tetragonal Au2 Cs1 Ge2 [#139]; GGA-PBE; calculated band gap: 0.00 eV
hexagonal Cu1 La3 S7 Sn1 [#173]; HSE; calculated band gap: 2.87 eV
CaBe2As2 [P-3m1]; DD-r2SCANH with spin-orbit coupling; calculated band gap: 1.34 eV
wurtzite beryllium selenide; HSE; calculated band gap: 4.12 eV; vs experiment: BeSe (F-43m): band gap 4.0 eV
ThZnAsN [R-3m]; DD-r2SCANH with spin-orbit coupling; calculated band gap: 1.37 eV
hexagonal Ac1 Ga1 Si1 [#187]; r²SCAN; calculated band gap: 0.00 eV
tetragonal lead titanium oxide; HSE; calculated band gap: 3.06 eV
YCo3 [C2/m]; r²SCAN; calculated band gap: 0.00 eV
monoclinic Al2 Cu2 S3 Se1 [#5]; HSE06+D3; calculated band gap: 2.95 eV
hexagonal B4 K2 N4 S1 [#194]; r²SCAN; calculated band gap: 2.25 eV
RaAcI5 [P21/m]; r2SCAN+rVV10; calculated band gap: 2.90 eV
monoclinic Ca4 I5 Sb1 [#12], non-spin-polarized; r2SCAN+rVV10; calculated band gap: 1.76 eV